Relaxed structures from a DFT study of these cases, among others:
- the reaction 1/2 Cl2(g) → Cl(surface) on initially bare Si0.5Ge0.5(100), with buckled dimers (p(2×2)), after adsorbing 1.6 Cl per nm²
- the reaction Cl(g) → Cl(surface) on initially bare Si0.5Ge0.5(100), with buckled dimers (p(2×2)), after adsorbing 1.6 Cl per nm²
- the reaction HCl(g) → Cl(surface) + 1/2 H2(g) on initially bare Si0.5Ge0.5(100), with buckled dimers (p(2×2)), after adsorbing 1.6 Cl per nm²
- the removal of one surface atom as SiCl(g) on initially bare Si0.5Ge0.5(100), with buckled dimers (p(2×2)), after adsorbing 1.6 Cl per nm²
- the removal of one surface atom as Si(g) on bare Si0.5Ge0.5(100), with buckled dimers (p(2×2))
- the removal of one surface atom as Ge(g) on bare Si0.5Ge0.5(100), with buckled dimers (p(2×2))
- the reaction 1/2 Cl2(g) → Cl(surface) on initially bare Si0.5Ge0.5(100), with buckled dimers (p(2×2)), after adsorbing 3.3 Cl per nm²
- the reaction Cl(g) → Cl(surface) on initially bare Si0.5Ge0.5(100), with buckled dimers (p(2×2)), after adsorbing 3.3 Cl per nm²

They can include metastable forms and reference structures, such as a clean host or a free molecule. Learned potentials proposed many of the starting structures, and made any amorphous part.

The surface at one coverage (Cl2Ge28H16Si28), relaxed in r2SCAN+rVV10 with the first 32 atoms held:
74
Lattice="11.0667 0 0 0 11.0667 0 0 0 29" pbc="T T F"
H 3.598 0.842 2.015
H 9.121 0.841 2.005
H 4.704 1.916 2.021
H 10.257 1.954 2.036
H 0.807 3.582 2.037
H 6.372 3.599 2.016
H 1.93 4.685 2.029
H 7.483 4.721 2.046
H 9.133 6.326 2.044
H 3.584 6.371 2
H 4.724 7.489 2.036
H 10.237 7.505 2.044
H 0.831 9.102 2.049
H 6.342 9.119 2.042
H 1.928 10.234 2.016
H 7.467 10.225 2.018
Ge 2.767 0 2.959
Ge 8.3 0 2.959
Si 0 2.767 2.959
Ge 5.533 2.767 2.959
Ge 2.767 5.533 2.959
Si 8.3 5.533 2.959
Si 0 8.3 2.959
Si 5.533 8.3 2.959
Si 1.383 1.383 4.343
Ge 6.917 1.383 4.343
Si 4.15 4.15 4.343
Ge 9.683 4.15 4.343
Si 1.383 6.917 4.343
Si 6.917 6.917 4.343
Ge 4.15 9.683 4.343
Ge 9.683 9.683 4.343
Si 2.73 2.814 5.68
Si 0.042 5.513 5.699
Ge 5.525 5.54 5.717
Ge 2.765 8.266 5.743
Si 8.249 8.303 5.688
Si 5.548 11.056 5.715
Ge 0.011 0.031 5.769
Ge 8.346 2.727 5.785
Ge 4.107 1.371 7.008
Si 6.945 4.168 7.029
Ge 9.667 6.907 6.992
Si 1.364 4.143 7.125
Si 1.418 9.684 7.067
Si 9.726 1.389 7.236
Ge 4.165 6.916 7.242
Ge 6.886 9.668 7.159
Ge 5.511 2.855 8.378
Si 8.215 5.582 8.36
Ge 11.03 8.342 8.391
Si 2.748 11.062 8.406
Si 0.089 2.73 8.562
Ge 2.691 5.508 8.625
Ge 8.382 10.997 8.617
Si 5.52 8.339 8.654
Ge 9.72 4.24 9.824
Si 1.487 1.31 9.884
Ge 6.838 1.319 9.94
Si 7.021 6.953 9.875
Si 3.981 9.675 9.913
Ge 4.093 4.034 9.994
Ge 1.406 7.096 10.013
Si 9.738 9.549 9.976
Si 4.65 0.695 10.637
Ge 7.623 3.449 10.716
Si 10.315 6.404 10.657
Si 5.923 5.202 11.015
Si 0.498 10.579 11.059
Ge 3.077 2.304 11.514
Ge 8.634 7.929 11.474
Ge 2.308 8.865 11.542
Cl 10.907 0.235 12.913
Cl 5.687 5.549 13.042

The surface at one coverage (Cl2Ge28H16Si28), relaxed in r2SCAN+rVV10 with the first 32 atoms held:
74
Lattice="11.0667 0 0 0 11.0667 0 0 0 29" pbc="T T F"
H 3.598 0.842 2.015
H 9.121 0.841 2.005
H 4.704 1.916 2.021
H 10.257 1.954 2.036
H 0.807 3.582 2.037
H 6.372 3.599 2.016
H 1.93 4.685 2.029
H 7.483 4.721 2.046
H 9.133 6.326 2.044
H 3.584 6.371 2
H 4.724 7.489 2.036
H 10.237 7.505 2.044
H 0.831 9.102 2.049
H 6.342 9.119 2.042
H 1.928 10.234 2.016
H 7.467 10.225 2.018
Ge 2.767 0 2.959
Ge 8.3 0 2.959
Si 0 2.767 2.959
Ge 5.533 2.767 2.959
Ge 2.767 5.533 2.959
Si 8.3 5.533 2.959
Si 0 8.3 2.959
Si 5.533 8.3 2.959
Si 1.383 1.383 4.343
Ge 6.917 1.383 4.343
Si 4.15 4.15 4.343
Ge 9.683 4.15 4.343
Si 1.383 6.917 4.343
Si 6.917 6.917 4.343
Ge 4.15 9.683 4.343
Ge 9.683 9.683 4.343
Si 2.727 2.818 5.678
Si 0.042 5.518 5.706
Ge 5.525 5.539 5.721
Ge 2.766 8.264 5.749
Si 8.247 8.302 5.686
Si 5.55 11.052 5.713
Ge 0.011 0.036 5.764
Ge 8.341 2.73 5.788
Ge 4.118 1.384 6.995
Si 6.954 4.181 7.041
Ge 9.666 6.92 6.998
Si 1.368 4.144 7.131
Si 1.416 9.694 7.064
Si 9.724 1.386 7.23
Ge 6.882 9.657 7.159
Ge 4.16 6.905 7.252
Ge 5.51 2.858 8.378
Si 8.233 5.584 8.377
Ge 0.011 8.327 8.398
Si 2.77 11.062 8.396
Si 0.063 2.744 8.558
Ge 2.687 5.503 8.649
Ge 8.382 10.986 8.606
Si 5.539 8.307 8.659
Ge 9.73 4.282 9.821
Si 1.494 1.348 9.878
Ge 6.838 1.308 9.926
Si 7.042 6.937 9.904
Si 3.996 9.653 9.898
Ge 4.09 4.017 10.005
Ge 1.299 7.032 9.997
Si 9.653 9.482 9.999
Si 0.644 10.361 10.612
Si 4.668 0.665 10.652
Ge 7.65 3.425 10.7
Si 5.94 5.165 11.018
Si 10.437 6.172 11.153
Ge 3.089 2.281 11.548
Ge 2.31 8.795 11.478
Ge 8.636 7.869 11.557
Cl 11.043 5.384 12.991
Cl 5.707 5.497 13.05

The surface at one coverage (Cl4Ge28H16Si28), relaxed in r2SCAN+rVV10 with the first 32 atoms held:
76
Lattice="11.0667 0 0 0 11.0667 0 0 0 29" pbc="T T F"
H 3.598 0.842 2.015
H 9.121 0.841 2.005
H 4.704 1.916 2.021
H 10.257 1.954 2.036
H 0.807 3.582 2.037
H 6.372 3.599 2.016
H 1.93 4.685 2.029
H 7.483 4.721 2.046
H 9.133 6.326 2.044
H 3.584 6.371 2
H 4.724 7.489 2.036
H 10.237 7.505 2.044
H 0.831 9.102 2.049
H 6.342 9.119 2.042
H 1.928 10.234 2.016
H 7.467 10.225 2.018
Ge 2.767 0 2.959
Ge 8.3 0 2.959
Si 0 2.767 2.959
Ge 5.533 2.767 2.959
Ge 2.767 5.533 2.959
Si 8.3 5.533 2.959
Si 0 8.3 2.959
Si 5.533 8.3 2.959
Si 1.383 1.383 4.343
Ge 6.917 1.383 4.343
Si 4.15 4.15 4.343
Ge 9.683 4.15 4.343
Si 1.383 6.917 4.343
Si 6.917 6.917 4.343
Ge 4.15 9.683 4.343
Ge 9.683 9.683 4.343
Si 2.735 2.802 5.679
Si 0.056 5.508 5.699
Ge 5.52 5.542 5.718
Ge 2.75 8.279 5.746
Si 8.272 8.296 5.694
Si 5.555 11.044 5.711
Ge 11.049 0.057 5.756
Ge 8.328 2.742 5.793
Ge 4.146 1.382 7.008
Ge 9.695 6.893 7.013
Si 1.4 9.731 7.041
Si 1.358 4.114 7.114
Si 6.937 4.19 7.051
Ge 6.897 9.654 7.146
Si 9.699 1.397 7.242
Ge 4.148 6.917 7.232
Si 2.716 0.038 8.373
Ge 5.522 2.86 8.407
Si 8.227 5.592 8.378
Ge 11.041 8.413 8.401
Si 0.051 2.748 8.567
Ge 2.729 5.441 8.597
Si 5.551 8.293 8.626
Ge 8.335 11.012 8.621
Ge 9.664 4.251 9.822
Si 4.106 9.786 9.79
Ge 6.734 1.277 9.933
Si 1.502 1.381 9.884
Ge 1.199 6.83 9.924
Si 7.039 6.944 9.904
Ge 4.076 3.977 10.031
Si 9.633 9.514 9.985
Ge 7.601 3.371 10.713
Ge 2.088 8.918 10.676
Si 5.926 5.163 11.006
Si 0.37 10.669 10.967
Si 4.774 0.547 11.146
Si 10.307 6.165 11.166
Ge 3.041 2.298 11.608
Ge 8.588 7.93 11.565
Cl 5.49 10.831 12.941
Cl 11.014 5.42 12.977
Cl 5.682 5.536 13.029
Cl 0.108 11.049 12.988

The surface at one coverage (Cl6Ge28H16Si28), relaxed in r2SCAN+rVV10 with the first 32 atoms held:
78
Lattice="11.0667 0 0 0 11.0667 0 0 0 29" pbc="T T F"
H 3.598 0.842 2.015
H 9.121 0.841 2.005
H 4.704 1.916 2.021
H 10.257 1.954 2.036
H 0.807 3.582 2.037
H 6.372 3.599 2.016
H 1.93 4.685 2.029
H 7.483 4.721 2.046
H 9.133 6.326 2.044
H 3.584 6.371 2
H 4.724 7.489 2.036
H 10.237 7.505 2.044
H 0.831 9.102 2.049
H 6.342 9.119 2.042
H 1.928 10.234 2.016
H 7.467 10.225 2.018
Ge 2.767 0 2.959
Ge 8.3 0 2.959
Si 0 2.767 2.959
Ge 5.533 2.767 2.959
Ge 2.767 5.533 2.959
Si 8.3 5.533 2.959
Si 0 8.3 2.959
Si 5.533 8.3 2.959
Si 1.383 1.383 4.343
Ge 6.917 1.383 4.343
Si 4.15 4.15 4.343
Ge 9.683 4.15 4.343
Si 1.383 6.917 4.343
Si 6.917 6.917 4.343
Ge 4.15 9.683 4.343
Ge 9.683 9.683 4.343
Si 2.732 2.807 5.674
Si 0.045 5.512 5.7
Ge 5.523 5.543 5.721
Ge 2.752 8.283 5.746
Si 8.258 8.293 5.691
Si 5.554 11.045 5.714
Ge 0.003 0.045 5.761
Ge 8.33 2.741 5.789
Ge 4.115 1.37 6.995
Ge 9.675 6.896 7.003
Si 1.372 4.133 7.115
Si 6.939 4.184 7.052
Si 1.39 9.698 7.067
Si 9.711 1.393 7.224
Ge 4.162 6.933 7.231
Ge 6.901 9.66 7.16
Ge 5.524 2.824 8.37
Si 8.226 5.58 8.393
Ge 11.035 8.341 8.387
Si 2.759 11.056 8.381
Si 0.047 2.763 8.546
Ge 2.689 5.519 8.602
Ge 8.387 10.998 8.617
Si 5.557 8.302 8.651
Si 1.412 1.287 9.83
Ge 9.743 4.301 9.838
Si 4.091 9.757 9.843
Ge 6.836 1.343 9.887
Ge 4.178 4.127 9.948
Ge 1.233 6.963 9.947
Si 7.072 6.967 9.915
Si 9.686 9.492 9.971
Ge 7.697 3.422 10.727
Si 0.411 10.588 11.042
Si 4.983 0.453 11.111
Ge 3.245 2.191 11.119
Si 6.013 5.193 11.052
Ge 2.216 8.888 11.085
Si 10.396 6.199 11.195
Ge 8.634 7.936 11.568
Cl 11.007 0.084 12.97
Cl 11.009 5.405 13.008
Cl 5.551 11.024 13.019
Cl 5.716 5.504 13.062
Cl 2.752 8.428 13.137
Cl 2.738 2.664 13.167

The surface at one coverage (Cl8Ge28H16Si28), relaxed in r2SCAN+rVV10 with the first 32 atoms held:
80
Lattice="11.0667 0 0 0 11.0667 0 0 0 29" pbc="T T F"
H 3.598 0.842 2.015
H 9.121 0.841 2.005
H 4.704 1.916 2.021
H 10.257 1.954 2.036
H 0.807 3.582 2.037
H 6.372 3.599 2.016
H 1.93 4.685 2.029
H 7.483 4.721 2.046
H 9.133 6.326 2.044
H 3.584 6.371 2
H 4.724 7.489 2.036
H 10.237 7.505 2.044
H 0.831 9.102 2.049
H 6.342 9.119 2.042
H 1.928 10.234 2.016
H 7.467 10.225 2.018
Ge 2.767 0 2.959
Ge 8.3 0 2.959
Si 0 2.767 2.959
Ge 5.533 2.767 2.959
Ge 2.767 5.533 2.959
Si 8.3 5.533 2.959
Si 0 8.3 2.959
Si 5.533 8.3 2.959
Si 1.383 1.383 4.343
Ge 6.917 1.383 4.343
Si 4.15 4.15 4.343
Ge 9.683 4.15 4.343
Si 1.383 6.917 4.343
Si 6.917 6.917 4.343
Ge 4.15 9.683 4.343
Ge 9.683 9.683 4.343
Si 2.725 2.804 5.673
Si 0.047 5.514 5.703
Ge 5.537 5.532 5.722
Ge 2.754 8.281 5.741
Si 8.258 8.302 5.686
Si 5.546 11.048 5.715
Ge 0.001 0.044 5.762
Ge 8.332 2.743 5.786
Ge 4.115 1.383 6.99
Ge 9.66 6.899 6.989
Si 1.367 4.126 7.125
Si 6.938 4.164 7.066
Si 1.401 9.703 7.063
Si 9.714 1.399 7.221
Ge 4.165 6.923 7.213
Ge 6.905 9.665 7.161
Ge 5.537 2.775 8.371
Si 8.28 5.543 8.375
Ge 11.053 8.324 8.366
Si 2.77 11.058 8.379
Si 0.035 2.764 8.567
Ge 2.73 5.492 8.593
Si 5.539 8.307 8.634
Ge 8.338 11.06 8.619
Si 1.435 1.297 9.828
Si 4.104 9.768 9.849
Ge 6.831 1.415 9.928
Ge 4.219 4.099 9.938
Ge 9.653 4.229 9.859
Si 6.971 6.847 9.851
Ge 1.295 6.966 9.916
Si 9.774 9.628 9.899
Si 5.013 0.445 11.131
Ge 3.268 2.183 11.12
Ge 7.762 3.325 11.132
Si 6.04 5.095 11.126
Si 10.553 6.032 11.146
Ge 8.818 7.776 11.092
Ge 2.248 8.88 11.094
Si 0.481 10.609 11.083
Cl 11.053 0.069 12.999
Cl 5.558 5.627 13.042
Cl 5.505 10.995 13.048
Cl 2.716 2.688 13.15
Cl 11.025 5.525 13.068
Cl 8.265 8.314 13.114
Cl 2.757 8.386 13.137
Cl 8.282 2.842 13.174

The surface at one coverage (Cl10Ge28H16Si28), relaxed in r2SCAN+rVV10 with the first 32 atoms held:
82
Lattice="11.0667 0 0 0 11.0667 0 0 0 29" pbc="T T F"
H 3.598 0.842 2.015
H 9.121 0.841 2.005
H 4.704 1.916 2.021
H 10.257 1.954 2.036
H 0.807 3.582 2.037
H 6.372 3.599 2.016
H 1.93 4.685 2.029
H 7.483 4.721 2.046
H 9.133 6.326 2.044
H 3.584 6.371 2
H 4.724 7.489 2.036
H 10.237 7.505 2.044
H 0.831 9.102 2.049
H 6.342 9.119 2.042
H 1.928 10.234 2.016
H 7.467 10.225 2.018
Ge 2.767 0 2.959
Ge 8.3 0 2.959
Si 0 2.767 2.959
Ge 5.533 2.767 2.959
Ge 2.767 5.533 2.959
Si 8.3 5.533 2.959
Si 0 8.3 2.959
Si 5.533 8.3 2.959
Si 1.383 1.383 4.343
Ge 6.917 1.383 4.343
Si 4.15 4.15 4.343
Ge 9.683 4.15 4.343
Si 1.383 6.917 4.343
Si 6.917 6.917 4.343
Ge 4.15 9.683 4.343
Ge 9.683 9.683 4.343
Ge 0.003 0.036 5.748
Si 2.72 2.813 5.66
Si 0.042 5.524 5.713
Ge 5.542 5.525 5.718
Ge 2.748 8.299 5.75
Si 8.267 8.295 5.698
Si 5.564 11.033 5.723
Ge 8.311 2.743 5.786
Ge 4.116 1.392 6.955
Ge 9.655 6.896 7.032
Si 1.366 4.123 7.118
Si 6.925 4.167 7.092
Si 1.387 9.72 7.089
Si 9.679 1.353 7.183
Ge 4.204 6.951 7.196
Ge 6.921 9.646 7.194
Si 2.789 0.037 8.363
Ge 5.517 2.727 8.392
Si 8.246 5.553 8.42
Ge 11.053 8.335 8.412
Si 11.023 2.752 8.482
Ge 2.753 5.519 8.554
Si 5.585 8.274 8.686
Ge 8.365 11.023 8.666
Si 1.345 1.308 9.723
Ge 9.61 4.179 9.826
Ge 4.536 4.426 9.797
Si 4.09 9.777 9.793
Ge 6.883 1.453 9.933
Ge 1.335 6.966 9.91
Si 6.967 6.767 9.993
Si 9.776 9.558 10.023
Cl 2.392 2.691 10.933
Si 10.646 5.898 11.086
Ge 2.293 8.882 11.098
Si 0.521 10.621 11.111
Si 5.424 0.052 11.169
Ge 7.719 3.372 11.204
Ge 8.893 7.656 11.293
Ge 5.943 5.189 11.664
Cl 6.619 9.702 12.061
Cl 4.517 1.012 12.734
Cl 0.323 5.004 12.791
Cl 0.191 0.297 12.993
Cl 8.39 2.526 13.105
Cl 3.077 8.42 13.071
Si 8.94 7.771 13.715
Cl 10.914 8.039 14.162
Cl 8.319 5.915 14.309
Cl 7.946 9.125 14.865

The surface at one coverage (Cl10Ge28H16Si28), relaxed in r2SCAN+rVV10 with the first 32 atoms held:
82
Lattice="11.0667 0 0 0 11.0667 0 0 0 29" pbc="T T F"
H 3.598 0.842 2.015
H 9.121 0.841 2.005
H 4.704 1.916 2.021
H 10.257 1.954 2.036
H 0.807 3.582 2.037
H 6.372 3.599 2.016
H 1.93 4.685 2.029
H 7.483 4.721 2.046
H 9.133 6.326 2.044
H 3.584 6.371 2
H 4.724 7.489 2.036
H 10.237 7.505 2.044
H 0.831 9.102 2.049
H 6.342 9.119 2.042
H 1.928 10.234 2.016
H 7.467 10.225 2.018
Ge 2.767 0 2.959
Ge 8.3 0 2.959
Si 0 2.767 2.959
Ge 5.533 2.767 2.959
Ge 2.767 5.533 2.959
Si 8.3 5.533 2.959
Si 0 8.3 2.959
Si 5.533 8.3 2.959
Si 1.383 1.383 4.343
Ge 6.917 1.383 4.343
Si 4.15 4.15 4.343
Ge 9.683 4.15 4.343
Si 1.383 6.917 4.343
Si 6.917 6.917 4.343
Ge 4.15 9.683 4.343
Ge 9.683 9.683 4.343
Si 2.748 2.77 5.661
Si 0.047 5.514 5.703
Ge 5.511 5.565 5.732
Si 8.279 8.289 5.674
Si 5.533 11.049 5.705
Ge 0.018 0.012 5.796
Ge 8.338 2.756 5.781
Ge 2.732 8.306 5.753
Ge 4.073 1.31 7.036
Si 6.938 4.194 7.044
Ge 9.69 6.927 7.03
Si 1.415 4.121 7.055
Ge 6.941 9.694 7.093
Si 9.73 1.415 7.202
Ge 4.11 6.954 7.234
Si 1.356 9.63 7.177
Ge 5.538 2.77 8.291
Si 8.259 5.573 8.416
Si 0.068 2.801 8.491
Si 5.564 8.395 8.548
Si 2.705 11.01 8.511
Ge 8.338 0.021 8.574
Ge 2.587 5.567 8.587
Ge 0.062 8.161 8.585
Ge 4.197 4.144 9.738
Ge 10.101 4.594 9.779
Si 6.96 6.976 9.818
Si 1.424 1.409 9.875
Ge 6.94 1.555 9.891
Si 4.271 9.862 9.887
Ge 9.764 9.66 9.963
Ge 0.928 6.485 10.257
Ge 7.996 3.67 10.637
Si 5.038 0.707 11.137
Ge 3.263 2.362 11.115
Ge 6.005 5.172 11.052
Si 8.374 8.198 11.229
Cl 3.427 8.471 11.203
Si 0.001 0.129 11.26
Cl 9.786 1.402 12.295
Cl 9.415 6.922 12.48
Cl 7.158 9.261 12.485
Cl 1.074 10.268 12.744
Cl 1.713 4.881 13.142
Cl 5.228 0.439 13.181
Si 3.253 3.512 13.213
Si 5.27 4.808 13.295
Cl 6.733 3.717 14.25
Cl 4.902 6.531 14.334
Cl 3.022 2.453 14.948

The surface at one coverage (Cl12Ge28H16Si28), relaxed in r2SCAN+rVV10 with the first 32 atoms held:
84
Lattice="11.0667 0 0 0 11.0667 0 0 0 29" pbc="T T F"
H 3.598 0.842 2.015
H 9.121 0.841 2.005
H 4.704 1.916 2.021
H 10.257 1.954 2.036
H 0.807 3.582 2.037
H 6.372 3.599 2.016
H 1.93 4.685 2.029
H 7.483 4.721 2.046
H 9.133 6.326 2.044
H 3.584 6.371 2
H 4.724 7.489 2.036
H 10.237 7.505 2.044
H 0.831 9.102 2.049
H 6.342 9.119 2.042
H 1.928 10.234 2.016
H 7.467 10.225 2.018
Ge 2.767 0 2.959
Ge 8.3 0 2.959
Si 0 2.767 2.959
Ge 5.533 2.767 2.959
Ge 2.767 5.533 2.959
Si 8.3 5.533 2.959
Si 0 8.3 2.959
Si 5.533 8.3 2.959
Si 1.383 1.383 4.343
Ge 6.917 1.383 4.343
Si 4.15 4.15 4.343
Ge 9.683 4.15 4.343
Si 1.383 6.917 4.343
Si 6.917 6.917 4.343
Ge 4.15 9.683 4.343
Ge 9.683 9.683 4.343
Si 2.738 2.809 5.663
Si 0.032 5.522 5.72
Ge 5.569 5.511 5.719
Ge 2.703 8.325 5.702
Si 8.261 8.312 5.712
Si 5.558 11.059 5.746
Ge -0.001 0.031 5.767
Ge 8.338 2.7 5.77
Ge 4.141 1.437 7.02
Ge 9.639 6.898 7.047
Si 1.366 4.105 7.099
Si 6.986 4.115 7.069
Ge 4.142 6.975 7.071
Si 1.37 9.7 7.107
Si 9.663 1.319 7.227
Ge 6.931 9.69 7.223
Si 2.787 0.03 8.352
Si 8.269 5.508 8.434
Si 11.047 2.724 8.47
Ge 5.59 2.78 8.464
Ge 2.763 5.538 8.455
Ge 11.036 8.302 8.458
Si 5.472 8.316 8.56
Ge 8.356 11.026 8.82
Ge 4.688 4.706 9.641
Si 6.41 6.429 9.629
Si 1.282 1.198 9.707
Si 4.149 9.852 9.792
Ge 9.794 4.238 9.864
Ge 1.471 6.995 9.859
Ge 6.921 1.606 10.12
Si 9.737 9.393 10.155
Cl 2.347 2.427 10.967
Ge 2.388 8.898 11.081
Si 0.494 10.519 11.115
Si 10.99 5.847 11.18
Si 5.511 0.05 11.272
Ge 8.017 3.538 11.384
Cl 4.415 4.455 11.793
Ge 7.354 6.044 11.764
Ge 9.363 7.509 11.809
Cl 6.803 9.681 12.012
Cl 0.762 4.939 12.82
Cl 4.531 0.795 12.896
Cl 3.318 8.295 12.938
Cl 0.158 0.275 12.963
Cl 8.633 2.718 13.292
Cl 6.263 6.474 13.574
Si 9.678 7.862 14.181
Cl 0.531 8.327 14.647
Cl 8.468 9.292 14.97
Cl 9.291 6.064 15.058

The surface at one coverage (Cl12Ge28H16Si28), relaxed in r2SCAN+rVV10 with the first 32 atoms held:
84
Lattice="11.0667 0 0 0 11.0667 0 0 0 29" pbc="T T F"
H 3.598 0.842 2.015
H 9.121 0.841 2.005
H 4.704 1.916 2.021
H 10.257 1.954 2.036
H 0.807 3.582 2.037
H 6.372 3.599 2.016
H 1.93 4.685 2.029
H 7.483 4.721 2.046
H 9.133 6.326 2.044
H 3.584 6.371 2
H 4.724 7.489 2.036
H 10.237 7.505 2.044
H 0.831 9.102 2.049
H 6.342 9.119 2.042
H 1.928 10.234 2.016
H 7.467 10.225 2.018
Ge 2.767 0 2.959
Ge 8.3 0 2.959
Si 0 2.767 2.959
Ge 5.533 2.767 2.959
Ge 2.767 5.533 2.959
Si 8.3 5.533 2.959
Si 0 8.3 2.959
Si 5.533 8.3 2.959
Si 1.383 1.383 4.343
Ge 6.917 1.383 4.343
Si 4.15 4.15 4.343
Ge 9.683 4.15 4.343
Si 1.383 6.917 4.343
Si 6.917 6.917 4.343
Ge 4.15 9.683 4.343
Ge 9.683 9.683 4.343
Si 2.756 2.768 5.661
Si 0.062 5.508 5.695
Ge 5.509 5.559 5.739
Si 8.28 8.294 5.667
Si 5.527 11.057 5.717
Ge 0.007 0.011 5.796
Ge 8.322 2.766 5.777
Ge 2.74 8.299 5.751
Ge 9.695 6.921 6.994
Ge 4.071 1.324 7.067
Si 1.441 4.124 7.057
Si 6.918 4.182 7.066
Ge 6.936 9.689 7.092
Si 9.711 1.429 7.188
Ge 4.119 6.953 7.247
Si 1.353 9.619 7.159
Ge 5.525 2.779 8.375
Si 8.274 5.58 8.372
Si 0.066 2.81 8.456
Si 2.672 11.004 8.505
Ge 8.315 0.038 8.561
Ge 2.606 5.57 8.619
Ge 0.081 8.122 8.551
Si 5.578 8.387 8.566
Ge 10.09 4.598 9.717
Si 7.013 6.964 9.817
Si 1.391 1.424 9.856
Ge 4.208 4.175 9.858
Ge 9.792 9.664 9.855
Si 4.234 9.85 9.874
Ge 6.904 1.507 9.968
Ge 0.909 6.459 10.266
Ge 8.042 3.619 10.615
Ge 3.206 2.375 11.137
Ge 6.113 5.159 11.106
Si 11.034 0.098 11.214
Si 4.941 0.661 11.21
Si 8.411 8.277 11.162
Cl 3.401 8.419 11.159
Cl 9.527 1.075 12.264
Cl 7.125 9.347 12.348
Cl 9.563 7.193 12.479
Cl 0.322 3.727 12.663
Cl 1.115 10.309 12.688
Si 2.3 3.413 13.094
Cl 4.897 0.154 13.217
Cl 2.995 5.335 13.339
Si 6.465 4.933 13.465
Cl 8.422 4.363 13.765
Cl 5.488 3.279 14.165
Cl 6.091 6.558 14.623
Cl 2.33 2.392 14.854

The surface at one coverage (Cl16Ge28H16Si28), relaxed in r2SCAN+rVV10 with the first 32 atoms held:
88
Lattice="11.0667 0 0 0 11.0667 0 0 0 29" pbc="T T F"
H 3.598 0.842 2.015
H 9.121 0.841 2.005
H 4.704 1.916 2.021
H 10.257 1.954 2.036
H 0.807 3.582 2.037
H 6.372 3.599 2.016
H 1.93 4.685 2.029
H 7.483 4.721 2.046
H 9.133 6.326 2.044
H 3.584 6.371 2
H 4.724 7.489 2.036
H 10.237 7.505 2.044
H 0.831 9.102 2.049
H 6.342 9.119 2.042
H 1.928 10.234 2.016
H 7.467 10.225 2.018
Ge 2.767 0 2.959
Ge 8.3 0 2.959
Si 0 2.767 2.959
Ge 5.533 2.767 2.959
Ge 2.767 5.533 2.959
Si 8.3 5.533 2.959
Si 0 8.3 2.959
Si 5.533 8.3 2.959
Si 1.383 1.383 4.343
Ge 6.917 1.383 4.343
Si 4.15 4.15 4.343
Ge 9.683 4.15 4.343
Si 1.383 6.917 4.343
Si 6.917 6.917 4.343
Ge 4.15 9.683 4.343
Ge 9.683 9.683 4.343
Si 5.545 0.014 5.741
Si 2.76 2.797 5.657
Ge 8.282 2.779 5.748
Si 0.027 5.548 5.726
Ge 2.767 8.239 5.722
Si 8.255 8.306 5.67
Ge 5.514 5.534 5.763
Ge 0.045 11.056 5.771
Si 1.371 4.093 7.05
Si 9.679 1.408 7.064
Ge 4.171 1.468 7.069
Si 6.929 4.181 7.121
Ge 9.642 6.974 7.052
Si 1.461 9.6 7.107
Ge 6.92 9.662 7.135
Ge 4.063 6.867 7.281
Si 2.781 0.029 8.345
Si 11.036 2.763 8.386
Si 8.274 5.57 8.425
Ge 8.457 11.038 8.512
Ge 5.604 2.836 8.565
Ge 0.018 8.287 8.555
Si 5.476 8.344 8.553
Ge 2.595 5.356 8.695
Si 0.969 0.952 9.533
Si 10.385 10.254 9.725
Ge 9.923 4.429 9.765
Si 6.863 6.901 9.779
Si 4.2 9.933 9.798
Ge 7.165 1.44 9.9
Ge 0.661 6.319 9.935
Ge 4.159 4.105 10.155
Cl 8.052 8.166 10.9
Cl 2.716 8.934 10.882
Si 5.481 0.335 11.194
Ge 8.473 3.063 11.311
Si 5.6 5.657 11.291
Cl 1.569 1.423 11.444
Cl 10.357 9.946 11.77
Ge 4.636 2.444 12.008
Ge 0.73 6.531 12.405
Ge 6.585 3.937 12.58
Cl 4.705 6.991 12.592
Cl 9.588 2.013 12.847
Cl 1.848 4.711 12.828
Cl 9.749 5.936 12.915
Cl 6.139 10.412 12.874
Cl 3.555 2.076 13.856
Cl 2.493 9.425 14.197
Si 1.119 7.948 14.372
Cl 10.417 8.764 14.941
Si 6.706 4.007 14.966
Cl 6.814 2.078 15.601
Cl 4.988 4.873 15.63
Cl 8.269 5.029 15.761
Cl 1.722 6.627 15.789
